Computed values

C12H32Br2CuO10 (space group P-1); HSE06; largest absolute integrated magnetization in any Cu atomic sphere 0.67 μ_B
HgPa2F9 (space group P6/mmm); HSE06; largest absolute integrated magnetization in any Pa atomic sphere 0.41 μ_B
orthorhombic Sr2FeScO5 (space group Cmc21); HSE06; largest absolute integrated magnetization in any Fe atomic sphere 3.76 μ_B; largest absolute integrated magnetization in any O atomic sphere 0.21 μ_B
tetragonal TaMo2O6 (space group P42nm); HSE06; largest absolute integrated magnetization in any Mo atomic sphere 1.64 μ_B